DFT results

Within r2SCAN+rVV10, PtZrIrS5 [P21/m] is found to have a calculated band gap of 0.31 eV. Sr2SnWO6 [R-3] was studied in r2SCAN+rVV10, where its calculated band gap equals 0.00 eV. Pt2GaSe5F [P-1] was studied in r2SCAN+rVV10, where its calculated band gap equals 0.16 eV. Within DD-RSH-CAM with spin-orbit coupling, Ac2NI3 [Pbcn] is found to have a calculated band gap of 3.98 eV. Within DD-RSH-CAM with spin-orbit coupling, NaSbO(O2) [C2/m] is found to have a calculated band gap of 5.00 eV. When NaSbO(O2) (ilmenite, R-3) is measured, the band gap is 3.6 eV. Within HSE, AgCuTh2N2Te2 [P-4m2] is found to have a calculated band gap of 2.13 eV. Within HSE, K2GeH6 [Fm-3m] is found to have a calculated band gap of 1.94 eV. Within HSE06+D3, NiAs-type VTe [P63/mmc] is found to have a calculated band gap of 0.94 eV.